First-principles data

Ge(110) surface with each topmost Ge atom bonded to one H atom, etch step (*Ge)(*GeH)GeF2 + HCl(g) → (*GeH)GeClF2 + *GeH (HCl breaking the Ge-Ge back bond; once the site has reacted with 1 HF), 1.36 nm² supercell
functional: r2SCAN+rVV10
Ge-Cl distance at the transition state (a bond that the reaction forms): 2.55 Å
Ge-H distance at the transition state (a bond that the reaction forms): 2.14 Å
chlorine–hydrogen separation in the transition state for the bond that breaks: 1.39 Å
scissile Ge–Ge bond length in the transition-state geometry: 3.31 Å
lower bound for the imaginary wavenumber at the transition state: 223 1/cm